We ran r2SCAN on Ag2TiO3 in #15 (remark: has imaginary modes) and found that its most negative phonon frequency is -23 cm⁻¹ and its largest phonon frequency in the Brillouin zone is 738 cm⁻¹.

When Cs2Lu7CCl18 in #148 is calculated with r2SCAN+rVV10 (remark: has imaginary modes), the most negative phonon frequency is -79 cm⁻¹.

We ran r2SCAN on Bi2ScO4Cl in #123 (remark: has imaginary modes) and found that its most negative phonon frequency is -121 cm⁻¹, its largest phonon frequency in the Brillouin zone is 628 cm⁻¹ and its highest zone-center longitudinal optical phonon frequency is 593 cm⁻¹.

We ran r2SCAN+rVV10 on Ag4BiF7 in #12 (remark: has imaginary modes) and found that its most negative phonon frequency is -149 cm⁻¹, its largest phonon frequency in the Brillouin zone is 583 cm⁻¹ and its highest zone-center longitudinal optical phonon frequency is 467 cm⁻¹.

When RbLi(BH4)2 in Cmc21 is calculated with r2SCAN (remark: has imaginary modes), the most negative phonon frequency is -77 cm⁻¹, the largest phonon frequency in the Brillouin zone is 2473 cm⁻¹ and the highest zone-center longitudinal optical phonon frequency is 2467 cm⁻¹.

When Ba3Sb2O8 in #166 is calculated with r2SCAN (remark: has imaginary modes), the most negative phonon frequency is -54 cm⁻¹, the largest phonon frequency in the Brillouin zone is 813 cm⁻¹ and the highest zone-center longitudinal optical phonon frequency is 813 cm⁻¹.

We ran r2SCAN on Ba3In2WO9 in #164 (remark: has imaginary modes) and found that its most negative phonon frequency is -60 cm⁻¹ and its largest phonon frequency in the Brillouin zone is 824 cm⁻¹.

When Pd5GaAs in #123 is calculated with r2SCAN (remark: has imaginary modes), the most negative phonon frequency is -21 cm⁻¹ and the largest phonon frequency in the Brillouin zone is 272 cm⁻¹.